## Al on Zr's site near the interface of amorphous ZrO2 on amorphous Al2O3, 0.7 Å into the amorphous ZrO2 from interface 1, at a site bonded to 7 O
HISS results
remark: one site in one model; includes a wider rearrangement of the stack; involves a charge at which the stack's own anions bond to each other; the same calculation in HSE06 missed its lab check
trap energy E$_{T}$ − E$_{V}$ for the +1/-1 transition, with respect to the a-ZrO$_{2}$ valence band: 1.94 eV